| Compound | Symmetry | System | Theory | Theoretical energy band gap [eV] |
|---|---|---|---|---|
| Hg2 Se3 Zn1 | P1 | - | HSE06+D3(BJ) | 1.06 |
| Al1 Co1 Rh2 | - | (112̄0)-oriented film, thickness ≈ 8 Å, Ni substituted for the outermost Al | HSE12 | 0.00 |
| Hg1 O4 Sr2 Zn1 | P2/m | - | HSE | 3.89 |
| Co2 Fe3 Mn2 | C2/m | (110) slab, 3.8 Å thick film | GGA-PBEsol | 0.00 |